DFT results

When 4H-SiC:Al (P63mc, [Al] = 1.0×10²¹ cm⁻³, 2.08% of Si sites) (neutral dopant in a periodic supercell, hexagonal site with 4 C neighbors, undoped r2SCAN lattice parameters, 3m site symmetry, without SOC) is calculated with TASK on r2SCAN geometries (remark: not checked against measurements; another form is close in energy, and other methods may prefer it), the Fermi velocity relative to that of the undoped band, corrected for supercell zone folding is 0.92, the unfolded spectral weight at the Fermi level is 91 %, the Al character of the band at the Fermi surface is 1.6 % and the projection of the pristine host band onto the atom the dopant replaces, at the Fermi surface is 0.5 %.

We ran LAK on r2SCAN geometries on InGaZnO4 (R3m) with Y on 25% of the Zn sites (3.1×10²¹ cm⁻³) (crystal with Ga and Zn in separate layers, periodic array of neutral dopants, at the undoped r2SCAN lattice, no spin-orbit coupling) (remark: not checked against measurements) and found that its Fermi velocity relative to that of the undoped band, corrected for supercell zone folding is 1, its unfolded spectral weight at the Fermi level is 93 %, its Y character of the band at the Fermi surface is 2.9 % and its projection of the pristine host band onto the atom the dopant replaces, at the Fermi surface is 2.0 %.

When InP (F-43m) with Be on 3.12% of the In sites (6.1×10²⁰ cm⁻³) (periodic array of neutral dopants, at the undoped r2SCAN+rVV10 lattice, no spin-orbit coupling) is calculated with HSE06 on r2SCAN geometries (remark: not checked against measurements), the Fermi velocity relative to that of the undoped band, corrected for supercell zone folding is 0.98, the unfolded spectral weight at the Fermi level is 98 %, the Be character of the band at the Fermi surface is 0.4 % and the projection of the pristine host band onto the atom the dopant replaces, at the Fermi surface is 0.8 %.

When c-Si (Fd-3m) containing 1.5×10²¹ As atoms per cm³ on lattice sites (3.12 at.%) (periodic dopants in the neutral charge state, lattice vectors of the r2SCAN-relaxed undoped host, spin-orbit effects omitted) is calculated with TASK on r2SCAN geometries (remark: not checked against measurements), the Fermi velocity relative to that of the undoped band, corrected for supercell zone folding is 0.99, the unfolded spectral weight at the Fermi level is 89 %, the As character of the band at the Fermi surface is 6.8 % and the projection of the pristine host band onto the atom the dopant replaces, at the Fermi surface is 3.1 %.

When 4H-SiC:Ge (P63mc, [Ge] = 1.0×10²¹ cm⁻³, 2.08% of C sites) (ordered neutral k-site dopants, 4 Si neighbors, undoped-host lattice (r2SCAN), site sym. 3m, w/o SOC) is calculated with LAK on r2SCAN geometries (remark: not checked against measurements; another form is close in energy, and other methods may prefer it), the v_doped/v_undoped (conduction band velocity, supercell folding corrected, at the filling level for one electron per dopant) is 0.98, the unfolded CB spectral weight at E_F assuming 1 e⁻ per dopant is 94 %, the projection of the conduction band onto Ge atoms at the Fermi energy for one electron per dopant atom is 2.0 % and the contribution of the replaced host atom to the conduction band before doping, at the Fermi level for one electron per dopant is 0.9 %.

When Sn-substituted 3C-SiC (F-43m) at a doping level of 1.8×10²¹ atoms/cm³ (3.7% of Si lattice positions) (periodic dopants in the neutral charge state, lattice vectors of the r2SCAN-relaxed undoped host, spin-orbit effects omitted) is calculated with HSE06 on r2SCAN geometries (remark: not checked against measurements), the v_doped/v_undoped (conduction band velocity, supercell folding corrected, at the filling level for one electron per dopant) is 1, the unfolded CB spectral weight at E_F assuming 1 e⁻ per dopant is 98 %, the projection of the conduction band onto Sn atoms at the Fermi energy for one electron per dopant atom is 4.0 % and the contribution of the replaced host atom to the conduction band before doping, at the Fermi level for one electron per dopant is 2.5 %.

We ran r²SCAN on InGaZnO₄ (R3m) doped with aluminum to 7.7×10²⁰ atoms/cm³ (6.25% of the gallium sites) (crystalline, Ga and Zn in distinct layers, ordered neutral dopants, lattice constants fixed at pristine r2SCAN values, SOC neglected) (remark: not checked against measurements) and found that its v_doped/v_undoped (conduction band velocity, supercell folding corrected, at the filling level for one electron per dopant) is 0.99, its unfolded CB spectral weight at E_F assuming 1 e⁻ per dopant is 100 %, its projection of the conduction band onto Al atoms at the Fermi energy for one electron per dopant atom is 0.3 % and its contribution of the replaced host atom to the conduction band before doping, at the Fermi level for one electron per dopant is 1.0 %.

We ran r²SCAN on Ge (Fd-3m) doped with 1.85 at.% substitutional C (8.1×10²⁰ cm⁻³) (non-SOC calculation, ordered array of neutral impurities, host at its undoped r2SCAN lattice constants, conduction band edge defined at L) (remark: not checked against measurements; the doped cell is a semimetal) and found that its v_doped/v_undoped (conduction band velocity, supercell folding corrected, at the filling level for one electron per dopant) is 0.90, its unfolded CB spectral weight at E_F assuming 1 e⁻ per dopant is 79 %, its projection of the conduction band onto C atoms at the Fermi energy for one electron per dopant atom is 4.7 % and its contribution of the replaced host atom to the conduction band before doping, at the Fermi level for one electron per dopant is 1.9 %.

We ran TASK on r2SCAN geometries on GaAs:S (F-43m, N_S = 6.9×10²⁰ cm⁻³, 3.12% of As sites) (periodic dopants in the neutral charge state, lattice vectors of the r2SCAN-relaxed undoped host, spin-orbit effects omitted) (remark: not checked against measurements) and found that its Fermi velocity relative to that of the undoped band, corrected for supercell zone folding is 0.93, its unfolded spectral weight at the Fermi level is 74 %, its S character of the band at the Fermi surface is 5.3 % and its projection of the pristine host band onto the atom the dopant replaces, at the Fermi surface is 1.2 %.

When P6_3mc GaN with a substitutional O_N concentration of 6.1×10²⁰ cm⁻³ (1.39% of N sites) (periodic dopants in the neutral charge state, lattice vectors of the r2SCAN-relaxed undoped host, spin-orbit effects omitted) is calculated with LAK on r2SCAN geometries (remark: not checked against measurements), the Fermi velocity relative to that of the undoped band, corrected for supercell zone folding is 0.98, the unfolded spectral weight at the Fermi level is 91 %, the O character of the band at the Fermi surface is 2.2 % and the projection of the pristine host band onto the atom the dopant replaces, at the Fermi surface is 0.9 %.

When 4H-SiC:Sn (P63mc, [Sn] = 1.0×10²¹ cm⁻³, 2.08% of C sites) (neutral dopant in a periodic supercell, hexagonal site with 4 Si neighbors, undoped r2SCAN lattice parameters, 3m site symmetry, without SOC) is calculated with HSE06 on r2SCAN geometries (remark: not checked against measurements; another form is close in energy, and other methods may prefer it), the v_doped/v_undoped (conduction band velocity, supercell folding corrected, at the filling level for one electron per dopant) is 0.96, the unfolded CB spectral weight at E_F assuming 1 e⁻ per dopant is 93 %, the projection of the conduction band onto Sn atoms at the Fermi energy for one electron per dopant atom is 3.8 % and the contribution of the replaced host atom to the conduction band before doping, at the Fermi level for one electron per dopant is 0.4 %.

When monoclinic β-Ga₂O₃ (C2/m) with 1.67% of the Ga atoms replaced by Mo (6.3×10²⁰ cm⁻³) (neutral dopant in a periodic supercell, site coordinated by 6 O, undoped r2SCAN lattice parameters, without SOC) is calculated with LAK on r2SCAN geometries (remark: not checked against measurements), the v_doped/v_undoped (conduction band velocity, supercell folding corrected, at the filling level for one electron per dopant) is 0.99, the unfolded CB spectral weight at E_F assuming 1 e⁻ per dopant is 98 %, the projection of the conduction band onto Mo atoms at the Fermi energy for one electron per dopant atom is 0.4 % and the contribution of the replaced host atom to the conduction band before doping, at the Fermi level for one electron per dopant is 0.9 %.

We ran LAK on r2SCAN+rVV10 geometries on 2H-WS2 (P63/mmc) with Nb on 4.17% of the W sites (7.7×10²⁰ cm⁻³) (bulk layered crystal, periodic array of neutral dopants, at the undoped r2SCAN+rVV10 lattice, no spin-orbit coupling) (remark: not checked against measurements) and found that its Fermi velocity relative to that of the undoped band, corrected for supercell zone folding is 0.98, its unfolded spectral weight at the Fermi level is 90 %, its Nb character of the band at the Fermi surface is 6.4 % and its projection of the pristine host band onto the atom the dopant replaces, at the Fermi surface is 2.9 %.

We ran TASK on r2SCAN geometries on Si₃Ge (P-4m2) containing 1.5×10²¹ B atoms/cm³ in place of 12.5% of the Ge atoms (chemically ordered alloy, periodic neutral impurities, r2SCAN lattice of the undoped host, spin-orbit coupling neglected) (remark: not checked against measurements) and found that its Fermi velocity relative to that of the undoped band, corrected for supercell zone folding is 0.99, its unfolded spectral weight at the Fermi level is 98 %, its B character of the band at the Fermi surface is 3.2 % and its projection of the pristine host band onto the atom the dopant replaces, at the Fermi surface is 4.3 %.

When ZnO (P63mc) with Ga on 2.78% of the Zn sites (1.2×10²¹ cm⁻³) (periodic array of neutral dopants, at the undoped r2SCAN lattice, no spin-orbit coupling) is calculated with HSE06 on r2SCAN geometries (remark: not checked against measurements), the Fermi velocity relative to that of the undoped band, corrected for supercell zone folding is 1.02, the unfolded spectral weight at the Fermi level is 98 %, the Ga character of the band at the Fermi surface is 2.3 % and the projection of the pristine host band onto the atom the dopant replaces, at the Fermi surface is 1.3 %.

When SiGe:Sb (F-43m, N_Sb = 7.3×10²⁰ cm⁻³, 3.12% of Ge sites) (chemically ordered alloy, periodic neutral impurities, r2SCAN lattice of the undoped host, spin-orbit coupling neglected) is calculated with HSE06 on r2SCAN geometries (remark: not checked against measurements), the Fermi velocity relative to that of the undoped band, corrected for supercell zone folding is 1.01, the unfolded spectral weight at the Fermi level is 92 %, the Sb character of the band at the Fermi surface is 5.4 % and the projection of the pristine host band onto the atom the dopant replaces, at the Fermi surface is 1.7 %.